Calculations on the calcium magnesium silicide Ca3MgSi2 [Pmc21, no. 26] with r²SCAN+rVV10 yield a volume of 25 Å³/atom.